Computed values

Crystal & Space group & Method & Computed band gap with spin-orbit coupling [eV] \\
\hline
Sr2Pt4Zn3Ge & P-4m2 & DFT-r2SCAN & 0.00 \\
Y3Au7Ga4 & C2/m, monoclinic & DFT-r2SCAN & 0.00 \\
Ag5AuSe4 & C2/m, monoclinic & DFT-HSE06 & 0.00 \\
AmI3 & Cmcm, orthorhombic & r2SCAN+rVV10 & 0.00 \\
AuSc4Se2S & P2/m, monoclinic & DFT-r2SCAN & 0.00 \\
Pd2Ag8Au & C2/m, monoclinic & DFT-r2SCAN & 0.00 \\
Ba5In5Sn & P-6m2, hexagonal & DFT-r2SCAN & 0.00 \\
PbH2 & P4/nmm, tetragonal & DFT-HSE06 & 0.00 \\
Y3Zr2TaN6 & C2/m, monoclinic & DFT-HSE06 & 0.00 \\
HfCuAgZn & F-43m, cubic & DFT-r2SCAN & 0.00 \\
ZrAuGa2 & P4/mmm, tetragonal & DFT-r2SCAN & 0.00 \\
Cs2LaPaS4 & P2/m, monoclinic & r2SCAN+rVV10 & 0.00 \\
HfTa4W & C2/m & DFT-r2SCAN & 0.00 \\
RbCuUSe4 & P21/m, monoclinic & r2SCAN+rVV10 & 0.00 \\
Cs2CuPu3O12 & C2/m, monoclinic & DFT-r2SCAN & 0.00 \\
CuAuTe2Se2 & P2/c & DFT-r2SCAN & 0.00 \\
TaFeAl & Amm2, orthorhombic & DFT-r2SCAN & 0.00 \\
Ca2Pd4AlSn3 & P-4m2, tetragonal & DFT-r2SCAN & 0.00 \\
Sb2Se & P21/m, monoclinic & r2SCAN+rVV10 & 0.00 \\
BaCuNpS4 & P21/m, monoclinic & DFT-r2SCAN & 0.00 \\
NaCaTlPb & F-43m, cubic & DFT-HSE06 & 0.00 \\
CaAuInGa & C2/m, monoclinic & DFT-r2SCAN & 0.00 \\
Y2ZrPt2 & P4/mbm, tetragonal & DFT-r2SCAN & 0.00 \\
Zr4BTe4 & C2/m, monoclinic & DFT-r2SCAN & 0.00 \\
Hf2RhAu3 & P4mm, tetragonal & DFT-r2SCAN & 0.00 \\
Sc4Ni2PtAu & R-3m, rhombohedral & DFT-r2SCAN & 0.00 \\
Mg3IrGa3 & C2/m, monoclinic & DFT-r2SCAN & 0.00 \\
Ta2Pt9Cu & P4/mmm, tetragonal & DFT-r2SCAN & 0.00 \\
CaSnSb2 & I4/mcm, tetragonal & DFT-HSE06 & 0.00 \\
PdSb3Se6 & P21/m, monoclinic & r2SCAN+rVV10 & 0.00 \\
PtGeSb & P21/c & DFT-r2SCAN & 0.00 \\
Cs2Sc2Bi2S & I4/mmm, tetragonal & DFT-HSE06 & 0.00 \\